The band of the umbrella of CH3 bonded to Si (3 modes per cell) at the reacting site after the step O-H* + SiMe3(NMe2) → O-SiMe3* + HNMe2 on In2O3(111) (bixbyite, hydroxylated, 3.4 bridging OH/nm²) (cell covering 1.8 square nanometres) was studied in r²SCAN+rVV10 (remark: such values missed their lab check in r2SCAN+rVV10; noisy force constants; the product may have lower forms), where its harmonic wavenumber of the lowest mode in the band equals 1244 1/cm, its position of the band's highest-lying mode in the harmonic approximation equals 1269 1/cm, its ν̃_harm (E ⊥ surface) equals 1259 1/cm and its harmonic IR band position for light polarized parallel to the surface equals 1249 1/cm.
Within LAK, ZrPtAl in P-62m (r2SCAN structure) is found to have an average carrier speed at the Fermi level of 3.90 ×10⁵ m/s.
An In atom (neighbours O at 2.07, 2.11, 2.25, 2.26, 2.27 and 2.29 Å; nearest metal Zn at 3.09 Å; 3.21 Å from the defect) at interstitial H (charge +1; as a hydroxyl; nearest metals Zn at 2.5 Å, In at 2.6 Å, Ga at 3.0 Å, In at 3.0 Å and In at 3.2 Å) in amorphous form of InGaZnO4 was studied in LAK on r²SCAN geometries (remark: such values missed their lab check, which had only other elements; a learned potential made the glass; includes a lasting rearrangement of the glass), where its ¹¹⁵In quadrupole coupling C_Q (eQV_zz/h) equals -234 MHz and its η (EFG) equals 0.66.
Within r²SCAN + T-matrix and Boltzmann transport, Er_Al in α-Al2O3 (direction-averaged value for charge-neutral defects) (remark: this method missed its lab check; may not be converged in the phonon mesh) is found to have a phonon thermal conductivity at 300 K and a defect density of 1 × 10¹⁷ cm⁻³ of 39.5 W m⁻¹ K⁻¹, a lattice thermal conductivity κL (300 K, 1e18 defects/cm³) of 39.0 W m⁻¹ K⁻¹, a lattice thermal conductivity at 300 K for a defect concentration of 1 × 10¹⁹ cm⁻³ of 36.3 W m⁻¹ K⁻¹, a κL at 300 K with 1 × 10²⁰ defects/cm³ of 26.3 W m⁻¹ K⁻¹ and a phonon heat conductivity for 1 × 10²¹ defects per cubic centimeter at 300 K of 10.8 W m⁻¹ K⁻¹.
EtNH2 adsorbed on hydroxylated monoclinic ZrO2(-111), with 4.5 bridging OH per nm² (molecular adsorbate, areal density 0.75 nm⁻²) was studied in HSE06-D3//r²SCAN+rVV10 (remark: not checked against measurements), where its E_slab+ads − E_slab − E_ads,free equals -1.41 eV.
Within PBEsol ΔSCF on r²SCAN+rVV10 geometries, a C atom (bonded to 3 H and C) of intact adsorbed EtSH on aminated monoclinic HfO2(001) with 3.8 × 10¹⁴ cm⁻² bridging NH2 and 3.8 × 10¹⁴ cm⁻² bridging OH (areal coverage of 0.95 per square nanometer) (remark: its lab check passed, but had no case like this; the surface is metastable, as it has a lower form) is found to have a C 1s core-level binding energy (CLBE, from the surface's pre-adsorption vacuum level, aligned to one measured peak) of 290.15 eV.
Within PBEsol on r²SCAN geometries, dissolved Ga in TiSi2 in Fddd (rich limits set by the pure elements or spontaneous vacancies, ignoring other compounds) (remark: not checked against measurements) is found to have a Q_int (equilibrium, Ti-rich, from the most stable site) of 3.70 eV and a Q_int (equilibrium, Si-rich, from the most stable site) of 2.69 eV.
Within rev-vdW-DF2, SiF/Mo5Si3(110) adlayer system with Si termination (1.01 nm² of surface per periodic cell) is found to have a WF at 1.0 per nm² of 5.01 eV, an average QTAIM (Bader) charge per adsorbate at 1.0 nm⁻² of -0.06 e, a WF at 4.0 per nm² of 5.58 eV, an average QTAIM (Bader) charge per adsorbate at 4.0 nm⁻² of -0.04 e, a WF at 8.0 per nm² of 6.25 eV and an average QTAIM (Bader) charge per adsorbate at 8.0 nm⁻² of -0.03 e.